compound & case & method & result \\
\hline
aqueous [As(C6H4O2)2(OH)2]⁻ & octahedral, singlet, ligand bound by 4 phenolic O; ligand, in any protonation state: catecholate & B3LYP-D4/C-PCM with no outer waters & O-H bond length of the most positive H 0.970 Å; zero-point energy 535.5 kJ/mol; coordination number of As 6 \\
[Cu(CH2N5)2(OH)(H2O)2]⁻ anion in water & square pyramidal, doublet, ligand bound by 2 ring N; ligand, in any protonation state: 5-aminotetrazolate & B3LYP-D4/C-PCM with no outer waters & O-H bond length of the most positive H 0.971 Å; zero-point energy 442.2 kJ/mol; coordination number of Cu 5 \\
aqueous-phase [Hf(C6H4O2)(H2O)6]2+ & dodecahedral, singlet, ligand bound by 2 phenolic O; ligand, in any protonation state: catecholate & B3LYP-D4/C-PCM with no outer waters & O-H bond length of the most positive H 0.972 Å; zero-point energy 621.5 kJ/mol; coordination number of Hf 8 \\
aqueous [SbOF4(OH)]²⁻ ion & octahedral, spin multiplicity 1 & B3LYP-D4/C-PCM with no outer waters & O-H bond length of the most positive H 0.971 Å; zero-point energy 60.4 kJ/mol; coordination number of Sb 6 \\